Q: What does r²SCAN give for SrMg2Rh (R3m)?
A: The heat of formation is -0.23 eV/atom.

Q: What does r2SCAN+D3(BJ) give for MgCaAsCl (R-3m, No. 166)?
A: The heat of formation is -1.75 eV/atom.

Task: estimate the r2SCAN+rVV10 result for Sc4Si3GeO14 (Pm, No. 6).
Answer: heat of formation -3.27 eV/atom

Q: What does LDA give for ilmenite-type MgGeO3 (R-3) (remark: doubtful: it includes the strain energy of another functional's geometry)?
A: The heat of formation is -2.50 eV/atom.
When MgGeO3 (phase not stated) is measured, the formation enthalpy is -2.5046 eV/atom (298 K).